{"compound": "non-crystalline Ga-Zn oxide of metal composition Ga:Zn = 5:1", "system": "Ga atom (bonded to 5 O; 2.11 Å from the defect) at an O vacancy holding one H (charge +1; as H on metal; the missing O was bonded to 3 Ga and 1 Zn; nearest metals Ga at 1.7 Å, Ga at 2.1 Å, Ga at 2.3 Å, Zn at 2.8 Å and Ga at 3.5 Å)", "method": "LAK on r2SCAN geometries", "remark": "such values missed their lab check; a learned potential made the glass", "⁷¹Ga quadrupole coupling C_Q (eQV_zz/h) [MHz]": 21.3}